Computed values

With r2SCAN with semicore states, we obtain for an O atom (bonded to 2 In and 2 Zn at 2.04 to 2.19 Å) in low-density a-InGaZnO4 (ρ = 5.53 g/cm³) (undefected host, quenched structure no. 3) (remark: such values missed their lab check; a learned potential made the glass) a nuclear quadrupole coupling constant C_Q of ¹⁷O of 3.02 MHz.